{"formula": "protactinium nitride", "sg": "P63/mmc, #194", "xc": "MACE-MPA-0 (machine-learned potential)", "Debye temperature (elastic) [K]": 260.4}
{"formula": "BaSbCl", "sg": "Cc, #9", "case": "uniaxial [010] strain of +1.5%", "xc": "PBEsol", "minimum optical phonon frequency ω_min at the Γ point (imaginary modes negative) [cm^-1]": 29.72}